DFT results

r2SCAN+rVV10 gives the (210) surface of LiInSi [F-43m] (remark: perhaps lowered by a distortion) a surface energy γ of 0.70 J/m².
phonons at Γ and the response to a field (r2SCAN) gives Hf2IrCuSn2 [I-42d] (temperature: 600, bands: hse06, carriers: electrons, doping: 19) a static dielectric constant εs (AMSET input) of 23.8 and an effective phonon energy for polar optical scattering of 24 meV.
r2SCAN+rVV10, an upper bound predicts that orthorhombic lithium selenoindate has a polarization switching barrier of 110.2 meV per atom.
a thermal average over PBEsol's bands (fitted to HSE06's, with spin-orbit coupling) predicts that Hg2GeSe4 [I-42m] (carriers: holes) has a hole conductivity effective mass (HSE06 bands) of 0.487 m_e.